DFT results

Ni₂Pd₃Cu [P4/mmm, no. 123] by DFT-r2SCAN -> CIE L* 85, a* (CIELAB colour) 1, CIELAB b* 5, chroma (C*ab) 5
BaSi7P10 [P1] by DFT-HSE06 -> computed band gap Eg 1.38 eV
Sr₂ZnMoO₆ [P2₁/c, no. 14] by DFT-r2SCAN -> E_hull 2 meV atom⁻¹, cohesive energy 5.37 eV/atom, theoretical density 5.78 g/cm3
Ca₃MgPt₈ [R3m, no. 160] by DFT-r2SCAN -> elastic shear modulus 63.8 GPa, Young's modulus E 168 GPa, ν 0.32, theoretical density 12.9 g/cm3, B 154 GPa, universal anisotropy factor AU 0.27
Fe₅CoPt₂ [I4/mmm, no. 139] by DFT-r2SCAN -> small-sphere absorption in water over the 400–700 nm range 15 μm²/μm³, small-sphere absorption in water over the 700–1350 nm range 5.0 μm²/μm³
PaPt₆In [P4/mmm, no. 123] by DFT-r2SCAN -> optical dielectric constant (real part, 633 nm) 13, imaginary permittivity ε″ at 633 nm 32
MnGe₂O₆ [C2/c, no. 15] by r²SCAN+U -> elastic constant C11 194 GPa, elastic constant C12 80.2 GPa, elastic constant C13 82.5 GPa, elastic constant C22 179 GPa, elastic constant C23 63.4 GPa, elastic constant C33 195 GPa
CsGaHP₃O₁₀ [C2, no. 5] by r²SCAN shifted to the HSE06 gap -> index of refraction at 589 nm for light polarized 56° from the c-axis 1.55, refractive index n along [010] at λ = 589 nm 1.56, n(589 nm) at 34° from the a axis 1.58
RbBiCl14 [P1] by r²SCAN+rVV10 -> volume 28.8 Å³/atom
NaInBr₄ [P2₁2₁2₁, no. 19] by r²SCAN+rVV10 shifted to the HSE06 gap -> long-wavelength refractive index 1.85, electronic contribution to the dielectric constant 3.41, refractive index at 589 nm 1.90, zero-frequency electronic birefringence Δn(0) 0.028, optical anisotropy Δn (589 nm) 0.032, νd 23
TiAs2 [C2/m] by DFT-r2SCAN -> Fermi-level density of states 0.33 per eV per atom
beta′-NbRu by DFT-r2SCAN -> 4d-projected local density of states at the Fermi level per eV per niobium atom 1.27, 4d-projected local density of states at the Fermi level per eV per ruthenium atom 0.87
CaPd₃In₅ [Cmcm, no. 63] by DFT-r2SCAN -> imaginary part of the interband dielectric function at 0.5 eV 82, imaginary part of the interband dielectric function at 0.75 eV 71, imaginary part of the interband dielectric function at 1 eV 60, imaginary part of the interband dielectric function at 1.25 eV 33, imaginary part of the interband dielectric function at 1.5 eV 19, imaginary part of the interband dielectric function at 2 eV 14
VFe₃Ni₄ [I4/mmm, no. 139] by DFT-r2SCAN -> CIE L* 85, a* (CIELAB colour) 0.00, CIELAB b* 4, chroma (C*ab) 4
Tl₃PmY₂S₆ [C2/m, no. 12] by r²SCAN+rVV10 -> principal EFG component Vzz at the Y site 1.45 ×10²¹ V/m², asymmetry parameter η of the Y EFG tensor 0.13
In₄VCl₆ [P4/mnc, no. 128] by r²SCAN+U+rVV10 -> 5s-projected electron count per In site in the occupied bands 1.8, occupied In 5s band center relative to the valence band maximum -2.82 eV, 5p-projected electron count per In site in the occupied bands 0.9, 3d-projected electron count per V site in the occupied bands 3.6, occupied V 3d band center relative to the valence band maximum -0.99 eV, 3p-projected electron count per Cl site in the occupied bands 5.4
Rb₃Ca₂I₂Cl₅ [I4/mmm, no. 139] by r²SCAN shifted to the HSE06 gap+SOC -> refractive index at 589 nm (E ⊥ c) 1.72, refractive index nc at 589 nm 1.75
Cu₂AuGa [I4̄m2, no. 119] by DFT-r2SCAN -> optical dielectric constant (real part, 633 nm) -14, imaginary permittivity ε″ at 633 nm 9.8
C₆H₆BiCl₄N₃ [P1̄, no. 2] by r²SCAN+rVV10 -> mean Bader atomic volume of bismuth 21.0 Å^3, mean Bader atomic volume of carbon 10.5 Å^3, mean Bader atomic volume of nitrogen 12.0 Å^3, mean Bader atomic volume of hydrogen 5.3 Å^3, mean Bader atomic volume of chlorine 34.1 Å^3
CaCd₂TeO₆ [P2₁/c, no. 14] by r²SCAN+SOC -> SOC-corrected r2SCAN band gap 2.44 eV
La₄Sb₂Te [I4̄2d, no. 122] by r²SCAN+rVV10 -> small-sphere absorption in water over the 400–700 nm range 17 μm²/μm³, small-sphere absorption in water over the 700–1350 nm range 11 μm²/μm³
MnSbTe₃ [Pnma, no. 62] by r²SCAN+rVV10 -> saturation magnetisation μ_0M_s 0.32 T, electron spin polarisation at εF 100 %
K₄GeO₄ [P2₁/c, no. 14] by r²SCAN shifted to the HSE06 gap -> long-wavelength refractive index 1.61, electronic contribution to the dielectric constant 2.59, refractive index at 589 nm 1.63, zero-frequency electronic birefringence Δn(0) 0.011, optical anisotropy Δn (589 nm) 0.012, νd 41
Rb2Cu3NpF12 [C2] by r²SCAN+U+rVV10 -> Cu-site μ_spin magnitude (incl. SOC) 0.80 Bohr magnetons, Np-site μ_spin magnitude (incl. SOC) 2.47 Bohr magnetons